DFT results

- Sn3SiGe4 in P-43m: PBE+SOC (remark: doubtful: it includes the strain energy of another functional's geometry) mixing energy relative to SiGe and SnGe in the F$\bar{4}$3m structure 31.63 meV/atom
- SnSi$_{3}$Ge$_{4}$ in P$\bar{4}$3m, #215: PET-OMat-S (machine-learned potential) mixing energy relative to SiGe and SnGe in the F$\bar{4}$3m structure 39.66 meV/atom
- SnSiGe2 in P-4m2: SCAN mixing energy relative to SiGe and SnGe in the F$\bar{4}$3m structure 49.05 meV/atom